Simulation summary

Within MACE-MPA-0+D3(BJ) (machine-learned potential), orthorhombic BeCd2HgSe4 in Pmm2, No. 25 is found to have a lowest q = 0 optical phonon frequency ν_opt (minus sign if imaginary) of 17.74 cm^-1.
orthorhombic TaSi4CGe4 in Imm2, No. 44 was studied in MACE-MPA-0 (machine-learned potential), where its lowest q = 0 optical phonon frequency ν_opt (minus sign if imaginary) equals 30.66 cm^-1.
L12 AuAg3 in Pm-3m (on the lattice of MgAg3) was studied in CHGNet 0.3.0 (machine-learned potential), where its lowest q = 0 optical phonon frequency ν_opt (minus sign if imaginary) equals 67.99 cm^-1.
Si5Ge3 in P-43m (-2.25% uniaxial strain along [110]) was studied in GFN1-xTB (tight binding), where its lowest q = 0 optical phonon frequency ν_opt (minus sign if imaginary) equals 77.26 cm^-1.
Within PET-OMAD-S (machine-learned potential), HfW in Pm-3m (+0.8% biaxial strain in the (110) plane) is found to have a lowest q = 0 optical phonon frequency ν_opt (minus sign if imaginary) of 161.6 cm^-1.
Within PBEsol, BeCd2HgS4 in Pmm2 is found to have a lowest q = 0 optical phonon frequency ν_opt (minus sign if imaginary) of 30.78 cm^-1.
Within PBE, open-framework Si (Si24) is found to have a lowest q = 0 optical phonon frequency ν_opt (minus sign if imaginary) of 57.54 cm^-1.
A sheet of HfTe2I2 was studied in PBEsol, where its lowest q = 0 optical phonon frequency ν_opt (minus sign if imaginary) equals 44.82 cm^-1.
Within PET-OMAD-S (machine-learned potential), TiMoN2 in P-6m2 is found to have a lowest q = 0 optical phonon frequency ν_opt (minus sign if imaginary) of 177.4 cm^-1.
Within LDA, trigonal GaAl2P3 in P3m1, No. 156 ((0001) in-plane biaxial strain of -0.8%) is found to have a lowest q = 0 optical phonon frequency ν_opt (minus sign if imaginary) of 80.71 cm^-1 and an ε∞ (isotropic average) of 9.039.
Within PET-OMat-S+D3(BJ) (machine-learned potential), tetragonal BaMg2PAs in P4mm, No. 99 is found to have a lowest q = 0 optical phonon frequency ν_opt (minus sign if imaginary) of 75.53 cm^-1.
Within PBEsol, CuAl5 in P-3m1 (-4.5% uniaxial strain along [0001]) is found to have a lowest q = 0 optical phonon frequency ν_opt (minus sign if imaginary) of 33.54 cm^-1.
Within PBE, tetragonal Ca2TiSiO6 in P4/mmm, No. 123 is found to have a lowest q = 0 optical phonon frequency ν_opt (minus sign if imaginary) of -138.9 cm^-1.
Within WC, a free-standing 2D crystal of Cd2ZnCl6 (both in-plane lattice constants changed by +3.6%) is found to have a lowest q = 0 optical phonon frequency ν_opt (minus sign if imaginary) of 46.47 cm^-1.
orthorhombic BaPbSn2O6 in Amm2, No. 38 was studied in MACE-MPA-0 (machine-learned potential), where its lowest q = 0 optical phonon frequency ν_opt (minus sign if imaginary) equals -41.49 cm^-1.
trigonal In5YN6 in P31m, No. 157 was studied in PET-MAD-S 1.6 (machine-learned potential), where its lowest q = 0 optical phonon frequency ν_opt (minus sign if imaginary) equals 92.21 cm^-1.
Within PBE+D3(BJ), monoclinic ScTaCl8 in P2, No. 3 is found to have a lowest q = 0 optical phonon frequency ν_opt (minus sign if imaginary) of 42.44 cm^-1.
tetragonal TiFeCoNi in P4mm, No. 99 was studied in SevenNet-0 (machine-learned potential), where its lowest q = 0 optical phonon frequency ν_opt (minus sign if imaginary) equals 168.6 cm^-1.
Within PET-MAD-S 1.6 (machine-learned potential), hexagonal Ti3Nb2Al3 in P6_3/mcm, No. 193 is found to have a lowest q = 0 optical phonon frequency ν_opt (minus sign if imaginary) of 52.92 cm^-1.
Within PBE, orthorhombic ZrSnO4 in Cmmm, No. 65 ((010) in-plane biaxial strain of -3%) is found to have a lowest q = 0 optical phonon frequency ν_opt (minus sign if imaginary) of 72.02 cm^-1.
Within PET-MAD-S 1.6 (machine-learned potential), cubic K2WAgF6 in Fm-3m, No. 225 is found to have a lowest q = 0 optical phonon frequency ν_opt (minus sign if imaginary) of -115.2 cm^-1.
Within PET-OMat-S (machine-learned potential), MnNiC2O6 in R-3 is found to have a lowest q = 0 optical phonon frequency ν_opt (minus sign if imaginary) of 174.4 cm^-1.
Within PBEsol, cubic CaSeO4 in F-43m, No. 216 is found to have a lowest q = 0 optical phonon frequency ν_opt (minus sign if imaginary) of -248.6 cm^-1 and an ε∞ (isotropic average) of 3.066.
Within PET-OMat-S (machine-learned potential), cubic Pb4SeS3 in Pm-3m, No. 221 ((001) in-plane biaxial strain of +1.2%) is found to have a lowest q = 0 optical phonon frequency ν_opt (minus sign if imaginary) of -51.28 cm^-1.
Within MACE-MPA-0 (machine-learned potential), RuTaO4 in Cmmm is found to have a lowest q = 0 optical phonon frequency ν_opt (minus sign if imaginary) of -72.04 cm^-1.
Al8Se7S in P3m1 was studied in PET-MAD-S 1.6+D3(BJ) (machine-learned potential), where its lowest q = 0 optical phonon frequency ν_opt (minus sign if imaginary) equals 17.28 cm^-1.
tetragonal NbRu in P4/mmm, No. 123 (-0.5% [110] uniaxial strain) was studied in SevenNet-0 (machine-learned potential), where its lowest q = 0 optical phonon frequency ν_opt (minus sign if imaginary) equals -41.57 cm^-1.
Ag5Cl3I2 in Immm was studied in PET-OMat-S (machine-learned potential), where its lowest q = 0 optical phonon frequency ν_opt (minus sign if imaginary) equals -28.83 cm^-1.
BiSbO4 in Cmmm (+1.6% uniaxial strain along [010]) was studied in PBE, where its lowest q = 0 optical phonon frequency ν_opt (minus sign if imaginary) equals 79.66 cm^-1 and its ε∞ (isotropic average) equals 6.382.
Within SevenNet-l3i5 (machine-learned potential), hexagonal Zr3Co3Ge2Si in P-6, No. 174 is found to have a lowest q = 0 optical phonon frequency ν_opt (minus sign if imaginary) of 92.47 cm^-1.
Within LDA, rutile SnO2 in P4_2/mnm, No. 136 is found to have a lowest q = 0 optical phonon frequency ν_opt (minus sign if imaginary) of 58.73 cm^-1.
Within SevenNet-l3i5 (machine-learned potential), tetragonal LiBa2LaTi4O12 in I4/mmm, No. 139 is found to have a lowest q = 0 optical phonon frequency ν_opt (minus sign if imaginary) of -196.2 cm^-1.